{"formula": "Mo0.65Pt0.35S2", "sg": "R3m", "case": "random alloy", "xc": "r²SCAN+rVV10", "remark": "The cell didn't keep the structure that is given, since its atoms moved up to 1.4 Å from their sites, so its values are those of a distorted form", "⟨Mo–S⟩ bond length [Å]": 2.42, "⟨Pt–S⟩ bond length [Å]": 2.57}
{"formula": "Mg3ZnS4", "sg": "P-43m, No. 215", "case": "F incorporated on the S sublattice", "xc": "HSE", "remark": "further charges may be stable", "trap level Et − Ev (−/+) [eV]": 3.40, "trap depth Ec − Et (−/+) [eV]": 0.70}
{"formula": "Ca2SnO4", "sg": "Imma", "case": "Al on Sn's site", "xc": "r²SCAN with HSE06 band edges", "remark": "further charges may be stable", "photoluminescence linewidth at 300 K for recombination of a conduction-band electron with the defect in charge state 0 [eV]": 0.65}
{"formula": "4H-SiC", "sg": "P63mc, No. 186", "case": "Ti–O defect pair (Ti_{Si}–O_{i})", "xc": "HSE", "binding energy of the complex (> 0 is attractive) for EF at the VBM [eV]": 0.85, "binding energy of the complex (> 0 is attractive) for EF at midgap [eV]": 1.15, "binding energy of the complex (> 0 is attractive) for EF at the CBM [eV]": 0.88, "binding energy of the complex (> 0 is attractive) for neutral pair from neutral constituents [eV]": 1.15}
{"formula": "Ba2Ca(BO3)2", "sg": "C2/m, No. 12", "case": "N incorporated on the O sublattice, Wyckoff 8j, x = 0.02, y = 0.28, z = 0.27", "xc": "r²SCAN with HSE06 band edges", "zero-phonon line energy E_ZPL for capture of an electron by the defect with charge 0 [eV]": 3.05, "structural relaxation energy after a defect of charge 0 captures an electron [eV]": 1.01, "mean phonon energy ħω for electron capture at q = 0 [meV]": 79, "lower bound on the Huang–Rhys factor S for electron capture in charge state 0": 12.8, "classical energy barrier to non-radiative electron capture by the defect in charge state 0 [eV]": 1.02, "PL band maximum ħω_max for radiative capture of a CBM electron in charge state 0 [eV]": 2.04}
{"formula": "Cs2NaC6N9(21-30) slab", "sg": "P63/m, No. 176", "case": "outermost layer 0.5 N (out of NaN), subsurface C, 2 N (out of CN2), C, a half-occupied layer of N, Cs, C (out of CN2), N, NaN0.5 (out of NaN) and N", "xc": "r²SCAN", "specific surface energy [J/m^2]": 0.18}
{"formula": "wurtzite ZnO", "sg": "P63mc, No. 186", "case": "N–H defect pair (N_{O}–H_{i})", "xc": "PBE0", "trap level Et − Ev (0/+) [eV]": 0.65}
{"formula": "low quartz (SiO2)", "case": "Cr incorporated on the Si sublattice", "xc": "r²SCAN with HSE06 band edges", "trap level Et − Ev (+/2+) [eV]": 0.60, "trap depth Ec − Et (+/2+) [eV]": 7.18, "trap level Et − Ev (0/+) [eV]": 2.11, "donor ionization energy (0/+) [eV]": 5.67, "acceptor ionization energy (−/0) [eV]": 5.07, "trap depth Ec − Et (−/0) [eV]": 2.71}
{"formula": "Mg3CdTe4", "sg": "P-4m2, No. 115", "case": "Te vacancy defect, 2g site at (0, 0.5, 0.63)", "xc": "r²SCAN+rVV10 with HSE06 band edges", "trap level Et − Ev (0/2+) [eV]": 1.11, "trap depth Ec − Et (0/2+) [eV]": 1.66, "acceptor ionization energy (−/0) [eV]": 2.48, "trap depth Ec − Et (−/0) [eV]": 0.30, "trap level Et − Ev (2−/−) [eV]": 2.75, "trap depth Ec − Et (2−/−) [eV]": 0.02}
{"formula": "wolframite-type GaTaO4", "case": "Si incorporated on the Ga sublattice", "xc": "r²SCAN with HSE06 band edges", "number of unpaired spins in charge state +1": 0.00, "number of unpaired spins in charge state 0": 1, "number of unpaired spins in charge state -1": 0.00}
{"formula": "CaLa2Se4(100) slab", "sg": "I-42d, No. 122", "case": "outermost layer a half-occupied layer of Ca, subsurface 2 Se", "xc": "r²SCAN+rVV10", "specific surface energy [J/m^2]": 0.81}
{"formula": "ferroelectric orthorhombic HfO2", "case": "Ir incorporated on the Hf sublattice", "xc": "HSE", "acceptor ionization energy (−/0) [eV]": 2.52, "trap depth Ec − Et (−/0) [eV]": 3.56, "trap level Et − Ev (3−/−) [eV]": 4.11, "trap depth Ec − Et (3−/−) [eV]": 1.98}